First-principles data

rhombohedral tetraaluminium tricarbide, Ir_Al (4-fold site), substituted fraction x = 1/36
functional: MACE-MPA-0 (machine-learned potential)
ΔE_sub: 1.6 eV

Al2CS in P-4m2, Sn_Al, substituted fraction x = 1/16
functional: WC
remark: doubtful: it includes the strain energy of another functional's geometry
ΔE_sub: 2.0 eV

silver tetrathioarsenate (Ag3AsS4) in I-42m, Se_S, substituted fraction x = 1/32
functional: MACE-MPA-0 (machine-learned potential)
ΔE_sub: 0.0 eV

Cd6HgSe3Te4 in Imm2, S_Te (site 1 of 4), substituted fraction x = 1/8
functional: PBEsol
ΔE_sub: -0.5 eV

LaYBi2 in R-3m, Ge_Bi, substituted fraction x = 1/14
functional: TM
remark: doubtful: it includes the strain energy of another functional's geometry
ΔE_sub: 0.7 eV

HfWSi in Pnma, Zn substituting for W, 1 in 8
functional: PBEsol
ΔE_sub: 1.0 eV

zirconium(IV) oxide (ZrO2) in P4_2/nmc, Au_Zr, substituted fraction x = 1/16
functional: vdW-DF-cx
remark: doubtful: it includes the strain energy of another functional's geometry
ΔE_sub: 13.0 eV

Ca3Ni7Zn2 in C2/m, Cu_Zn, substituted fraction x = 1/6
functional: r²SCAN
ΔE_sub: 0.5 eV

GaAl5As5Sb in Pm, Se_As (site 5 of 5), substituted fraction x = 1/20
functional: AM05
remark: doubtful: it includes the strain energy of another functional's geometry
ΔE_sub: 0.4 eV

Ca3Ga2Ge4 in C2/m, In substituting for Ge (next to 1 Ga and 2 Ge), 1 in 12
functional: PBEsol
ΔE_sub: 0.4 eV

NaAgCl6 in P-1, S_Cl (3-fold site), substituted fraction x = 1/24
functional: r²SCAN+rVV10
remark: doubtful: it includes the strain energy of another functional's geometry
ΔE_sub: 2.2 eV

Mg2Zn2SeTe3 in Pm, Bi_Se, substituted fraction x = 1/4
functional: PBEsol
ΔE_sub: 2.2 eV

BaNi3 in P6_3/mmc, La_Ba, substituted fraction x = 1/8
functional: HSE06
ΔE_sub: -0.8 eV

Ag2In2STe3 in C2, As_S, substituted fraction x = 1/4
functional: PBEsol
ΔE_sub: 1.3 eV

TiIr3O8 in R-3, Cl substituting for O (next to 3 Ir), 1 in 16
functional: optB88-vdW
remark: doubtful: it includes the strain energy of another functional's geometry
ΔE_sub: 3.0 eV

Ni5InP in P4/mmm, S substituting for P, 1 in 4
functional: r²SCAN
ΔE_sub: 0.9 eV

Al2Ti2GeO9 in C2/m, F_O (site 1 of 7), substituted fraction x = 1/18
functional: PBEsol
ΔE_sub: 0.5 eV

Ni3Sn-type Ti3In, Ga_In, substituted fraction x = 1/6
functional: r²SCAN+D3(BJ)
ΔE_sub: -0.6 eV

Ca2Au3Bi in P6/mmm, Mg_Ca (next to 12 Au and 2 Ca), substituted fraction x = 1/12
functional: HSE06
ΔE_sub: 1.6 eV

CsRb4I5 in R-3m, Tl_Rb (site 2 of 2), substituted fraction x = 1/12
functional: HSE06
ΔE_sub: 1.8 eV

In4P2AsSb in Cm, Ge_As (site 2 of 2), substituted fraction x = 1/6
functional: PBEsol
ΔE_sub: 0.9 eV

Si6C5Ge in C222, B_C (site 3 of 3), substituted fraction x = 1/20
functional: LDA
remark: doubtful: it includes the strain energy of another functional's geometry
ΔE_sub: 0.6 eV

double perovskite strontium aluminum niobate, Ru_Al, substituted fraction x = 1/4
functional: r²SCAN+D3(BJ)-ATM
ΔE_sub: 6.5 eV

HfTiSe3Te in P3m1, I_Te, substituted fraction x = 1/4
functional: r²SCAN+D3(BJ)
ΔE_sub: -0.3 eV

CdHg3SeTe3 in Amm2, Cu_Hg (next to 1 Se and 3 Te), substituted fraction x = 1/12
functional: MACE-MPA-0 (machine-learned potential)
ΔE_sub: 0.1 eV

Ag2O3 in Fdd2, Pd substituting for Ag, 1 in 12
functional: r²SCAN+rVV10
remark: doubtful: it includes the strain energy of another functional's geometry
ΔE_sub: -0.6 eV

WSSe in P-6m2, Fe substituting for W (next to 6 S), 1 in 8
functional: LDA
remark: doubtful: it includes the strain energy of another functional's geometry
ΔE_sub: 2.7 eV

RbTlS in P3m1, I_S, substituted fraction x = 1/9
functional: LDA
remark: doubtful: it includes the strain energy of another functional's geometry
ΔE_sub: 0.4 eV

manganese monoselenide (MnSe) in I-4m2, Cu_Mn, substituted fraction x = 1/16
functional: r²SCAN+rVV10
ΔE_sub: 1.9 eV

La5Y3S8 in R-3m, Sr_La (site 1 of 3), substituted fraction x = 1/10
functional: PET-OMat-S (machine-learned potential)
ΔE_sub: 0.3 eV

Cd4Zn4S7Se in P3m1, Cu_Zn (site 3 of 4), substituted fraction x = 1/12
functional: MACE-MPA-0 (machine-learned potential)
ΔE_sub: 1.4 eV

Mg4LaY in F-43m, Ca_Y, substituted fraction x = 1/8
functional: HSE06
ΔE_sub: 0.0 eV